First-principles data

1. Cs$_2$MgTiTe$_4$ [No. 70]: r2SCAN+rVV10 EFG tensor eigenvalue V$_{zz}$ for Cs 4.73 ×10²¹ V/m², cesium electric field gradient (EFG) asymmetry parameter 0.66, magnitude of the Cs quadrupole coupling constant 0.392 MHz, max. NQR freq. (Cs) 0.080 MHz, EFG tensor eigenvalue V$_{zz}$ for Mg -0.90 ×10²¹ V/m², magnesium electric field gradient (EFG) asymmetry parameter 0.22
2. Ti2Mn2IrPtAl2 [P-4m2]: r²SCAN EFG tensor eigenvalue V$_{zz}$ for Ti -0.41 ×10²¹ V/m², titanium electric field gradient (EFG) asymmetry parameter 0.42, magnitude of the Ti quadrupole coupling constant 2.47 MHz, max. NQR freq. (Ti) 0.519 MHz, EFG tensor eigenvalue V$_{zz}$ for Al 0.16 ×10²¹ V/m², aluminum electric field gradient (EFG) asymmetry parameter 0.78
3. La$_3$Tl [No. 221]: r²SCAN EFG tensor eigenvalue V$_{zz}$ for La 13.9 ×10²¹ V/m², lanthanum electric field gradient (EFG) asymmetry parameter 0.00, magnitude of the La quadrupole coupling constant 69.5 MHz, max. NQR freq. (La) 14.9 MHz, EFG tensor eigenvalue V$_{zz}$ for Tl 0.00 ×10²¹ V/m²
4. TiPd$_4$Pt [No. 12]: r²SCAN EFG tensor eigenvalue V$_{zz}$ for Ti -0.76 ×10²¹ V/m², titanium electric field gradient (EFG) asymmetry parameter 0.22, magnitude of the Ti quadrupole coupling constant 4.52 MHz, max. NQR freq. (Ti) 0.965 MHz
5. Mn$_4$Pd$_5$Ag [No. 47]: r²SCAN EFG tensor eigenvalue V$_{zz}$ for Ag 1.55 ×10²¹ V/m², silver electric field gradient (EFG) asymmetry parameter 0.00
6. Hf$_4$C$_2$AsP [No. 187]: r²SCAN EFG tensor eigenvalue V$_{zz}$ for C 0.18 ×10²¹ V/m², carbon electric field gradient (EFG) asymmetry parameter 0.00, EFG tensor eigenvalue V$_{zz}$ for As -1.41 ×10²¹ V/m², arsenic electric field gradient (EFG) asymmetry parameter 0.00, magnitude of the As quadrupole coupling constant 10.6 MHz, max. NQR freq. (As) 5.32 MHz
7. Ba4IrI2Br [P2/m]: r2SCAN+rVV10 EFG tensor eigenvalue V$_{zz}$ for Br -4.06 ×10²¹ V/m², bromine electric field gradient (EFG) asymmetry parameter 0.07, magnitude of the Br quadrupole coupling constant 30.3 MHz, max. NQR freq. (Br) 15.2 MHz
8. HfNb$_5$ [No. 65]: r²SCAN EFG tensor eigenvalue V$_{zz}$ for Hf 2.77 ×10²¹ V/m², hafnium electric field gradient (EFG) asymmetry parameter 0.02, magnitude of the Hf quadrupole coupling constant 226 MHz, max. NQR freq. (Hf) 48.3 MHz
9. RhPdBi$_6$ [No. 12]: r2SCAN+rVV10 EFG tensor eigenvalue V$_{zz}$ for Rh 0.93 ×10²¹ V/m², rhodium electric field gradient (EFG) asymmetry parameter 0.81, EFG tensor eigenvalue V$_{zz}$ for Pd -0.58 ×10²¹ V/m², palladium electric field gradient (EFG) asymmetry parameter 0.81, magnitude of the Pd quadrupole coupling constant 9.22 MHz, max. NQR freq. (Pd) 2.52 MHz
10. AgZnGa$_5$ [No. 15]: r²SCAN EFG tensor eigenvalue V$_{zz}$ for Ag 1.36 ×10²¹ V/m², silver electric field gradient (EFG) asymmetry parameter 0.21, EFG tensor eigenvalue V$_{zz}$ for Zn 1.72 ×10²¹ V/m², zinc electric field gradient (EFG) asymmetry parameter 0.53, magnitude of the Zn quadrupole coupling constant 5.07 MHz, max. NQR freq. (Zn) 1.45 MHz
11. SrAg$_2$F$_{11}$ [No. 140]: r²SCAN EFG tensor eigenvalue V$_{zz}$ for Ag -8.14 ×10²¹ V/m², silver electric field gradient (EFG) asymmetry parameter 0.07, EFG tensor eigenvalue V$_{zz}$ for Sr 2.87 ×10²¹ V/m², strontium electric field gradient (EFG) asymmetry parameter 0.00, magnitude of the Sr quadrupole coupling constant 21.1 MHz, max. NQR freq. (Sr) 3.52 MHz
12. CaAu$_3$Ga$_4$ [No. 123]: r²SCAN EFG tensor eigenvalue V$_{zz}$ for Ca 2.45 ×10²¹ V/m², calcium electric field gradient (EFG) asymmetry parameter 0.00, magnitude of the Ca quadrupole coupling constant 2.41 MHz, max. NQR freq. (Ca) 0.517 MHz, EFG tensor eigenvalue V$_{zz}$ for Ga -1.18 ×10²¹ V/m², gallium electric field gradient (EFG) asymmetry parameter 0.98
13. Zr$_3$Cr$_2$Ga$_6$ [No. 59]: r²SCAN EFG tensor eigenvalue V$_{zz}$ for Cr 3.14 ×10²¹ V/m², chromium electric field gradient (EFG) asymmetry parameter 0.24, magnitude of the Cr quadrupole coupling constant 11.4 MHz, max. NQR freq. (Cr) 5.74 MHz
14. C$_{13}$H$_8$F$_2$O [No. 15]: r2SCAN+rVV10 EFG tensor eigenvalue V$_{zz}$ for O -17.9 ×10²¹ V/m², oxygen electric field gradient (EFG) asymmetry parameter 0.21, magnitude of the O quadrupole coupling constant 11.1 MHz, max. NQR freq. (O) 3.30 MHz, EFG tensor eigenvalue V$_{zz}$ for F 27.1 ×10²¹ V/m², fluorine electric field gradient (EFG) asymmetry parameter 0.21
15. CsKPoO$_3$ [No. 164]: r²SCAN EFG tensor eigenvalue V$_{zz}$ for O 11.2 ×10²¹ V/m², oxygen electric field gradient (EFG) asymmetry parameter 0.10, magnitude of the O quadrupole coupling constant 6.93 MHz, max. NQR freq. (O) 2.08 MHz
16. PtC$_{10}$N$_2$H$_8$Br$_2$Cl$_2$ [No. 2]: r2SCAN+rVV10 EFG tensor eigenvalue V$_{zz}$ for N -3.85 ×10²¹ V/m², nitrogen electric field gradient (EFG) asymmetry parameter 0.04, magnitude of the N quadrupole coupling constant 1.90 MHz, max. NQR freq. (N) 1.45 MHz, EFG tensor eigenvalue V$_{zz}$ for Br 77.9 ×10²¹ V/m², bromine electric field gradient (EFG) asymmetry parameter 0.08